Simulation summary

With r2SCAN on HSE06 geometries, we obtain for a defect pair of scandium replacing hafnium and a hydrogen interstitial in monoclinic HfO$_{2}$ (charge -1, spin 1/2, about C1 symmetry, nucleus: Hf with 7 O at 2.08 to 2.24 Å, 3.34 Å from the atom with the most spin) (remark: hardly checked against measurements for such a metal; this charge is never the stable one; the orbital term is left out, and may be large; the isotropic part lacks core polarization) an A$_{iso}$(¹⁷⁷Hf) of -19.7 MHz and an axial part (A∥ − A$_{iso}$)/2 of the ¹⁷⁷Hf hyperfine tensor of 3.93 MHz.
Calculations on a defect pair of fluorine replacing oxygen and nitrogen replacing oxygen in HfSiO$_{4}$ (I4$_{1}$/amd, No. 141) (charge +1, spin 1/2, about Cs symmetry, nucleus: Hf with 6 O at 2.03 to 2.23 Å, 1 N at 2.28 Å and 1 F at 2.31 Å, 2.28 Å from the atom with the most spin) with PBEsol on HSE06 geometries (remark: the isotropic part lacks core polarization) yield an A$_{iso}$(¹⁷⁷Hf) of -14.3 MHz and an axial part (A∥ − A$_{iso}$)/2 of the ¹⁷⁷Hf hyperfine tensor of -0.62 MHz.
With r2SCAN on HSE06 geometries, we obtain for a defect pair of silicon replacing hafnium and an oxygen monovacancy in HfZrO$_{4}$ (Pc, No. 7) (polar orthorhombic phase, Hf and Zr in alternate (001) planes, charge +1, spin 1/2, on the O site with 2 Hf and 2 Zr at a mean 2.19 Å, about C1 symmetry, nucleus: Hf with 6 O at 2.02 to 2.28 Å, with the most spin) (remark: hardly checked against measurements for such a metal; this charge is never the stable one; the isotropic part lacks core polarization) an A$_{iso}$(¹⁷⁷Hf) of 131 MHz and an axial part (A∥ − A$_{iso}$)/2 of the ¹⁷⁷Hf hyperfine tensor of 9.94 MHz.
Calculations on a defect pair of hafnium replacing yttrium and an yttrium monovacancy in cubic Y$_{2}$O$_{3}$ (charge -1, spin 1/2, on the Y site with 6 O at a mean 2.28 Å and the Y site with 6 O at a mean 2.28 Å, about C1 symmetry, nucleus: Hf with 6 O at 1.98 to 2.27 Å, part of the defect, 5.67 Å from the atom with the most spin) with hybrid DFT (HSE06) (remark: this charge is never the stable one; the isotropic part lacks core polarization) yield an A$_{iso}$(¹⁷⁷Hf) of -0.02 MHz and an axial part (A∥ − A$_{iso}$)/2 of the ¹⁷⁷Hf hyperfine tensor of 0.02 MHz.